At the DFT (LDA) level, anatase-type TiO2 doped with 1 Ti-site Sc and 1 O-site F per 16 formula units (lowest arrangement found, stress-free, space group Pmm2, the ideal anatase cell's axes a ≤ b, single domain at 0 K and fixed strain) (remark: the same calculation in r2SCAN+rVV10 missed its lab check) shows a directionally averaged static relative permittivity ε_r of 43.6, a static dielectric constant ε_0 in the a direction of 47.7, a static dielectric constant along b of 57.8 and a static relative permittivity along the c axis of 25.2. According to ωB97M-V//ωB97X-D3(BJ), gaseous ScF⁻ (anion of: scandium monofluoride) has a ground-state multiplicity of 2. According to PBE0-D3(BJ)//ωB97X-D3(BJ), gaseous SbH2(SiMe3) (name: dihydrido(trimethylsilyl)antimony) (remark: not checked against measurements) has a vertical IP of 8.41 eV and an adiabatic ionization energy of 7.79 eV. At the DFT-HSE06 level, Nb on Si's site in α-quartz SiO2 [P3221] (in its lowest form at each charge) (remark: not checked against measurements) shows a hydrostatic strain-induced shift in formation energy for charge state q = +1 at ΔV/V = -1.5%, with E_F at the valence band maximum of 42 meV, a hydrostatic strain-induced shift in formation energy for charge state q = +1 at ΔV/V = +1.5%, with E_F at the valence band maximum of -37 meV, a formation enthalpy change of the defect in charge state +1 with -2% equibiaxial strain in the (001) plane, Fermi energy at the valence-band edge of 90 meV, a formation enthalpy change of the defect in charge state +1 with +2% equibiaxial strain in the (001) plane, Fermi energy at the valence-band edge of -68 meV, a formation energy at -1% strain under [100] uniaxial stress relative to the unstrained crystal, charge state +1, energetically most favourable orientation, Fermi level at the valence band maximum of -11 meV and a formation energy at +1% strain under [100] uniaxial stress relative to the unstrained crystal, charge state +1, energetically most favourable orientation, Fermi level at the valence band maximum of -26 meV.